DFT results

Cu at the Mo(110)/TaN(0001) coincidence interface with N-terminated WC-type TaN, most stable site, solute coverage 1 atom per 1.05 nm², 15:14 coincidence cell, 0.4° rotation, TaN strained 1.4% and -0.7% by r2SCAN meta-GGA (remark: an idealized interface, with no sites tried inside the TaN) => shortest Cu-Mo distance from the solute 2.65 Å, Bader charge on the Cu solute atom -0.43 e, Voronoi cell volume of the Cu solute 15.7 Å³